DFT results

[LAK] InN (indium nitride), (112̄0) face, 7.1 Å film: electron affinity = 4.82 eV; vs lab value: InN (P63mc): electron affinity 5.8 eV
[PBEsol] tetragonal YVO₄ (yttrium orthovanadate) [#141], (110) face, 5.0 Å film: electron affinity = 4.45 eV
[PBEsol] trigonal AlBN₂ [#156], (112̄0) face, 4.3 Å film: electron affinity = 3.14 eV
[SCAN] trigonal Ga₂AlAs₃ [#156], (112̄0) face, 10.2 Å film: electron affinity = 4.24 eV
[r2SCAN] monoclinic BiSbS₃ [#8], isolated sheet, 1 layer (remark: doubtful): electron affinity = 4.96 eV
[rev-vdW-DF2] orthorhombic WMoSe₄ [#59], isolated sheet, 1 layer: electron affinity = 3.92 eV
[LDA] hexagonal GaTe [P63/mmc], sheet, 1 layer: electron affinity = 3.97 eV
[PBEsol] Ti₂N₂ClBr, isolated sheet (remark: doubtful): electron affinity = 5.67 eV
[PBE] monoclinic Hg₂P₃Cl [#15], (001) face, 3.7 Å film: electron affinity = 3.21 eV
[HSE06@PBE] rhombohedral Al₂AsSb [#160], (112̄0) face, 6.3 Å film: electron affinity = 4.73 eV
[r2SCAN] AlN (aluminum nitride), (101̄0) face, 16.3 Å film: electron affinity = 2.64 eV; vs lab value: AlN (wurtzite, P63mc): electron affinity 1.9 eV (298 K)
[revTPSS] rhombohedral GeSb₂Se₄ [#160], isolated sheet, 1 layer (remark: doubtful): electron affinity = 5.58 eV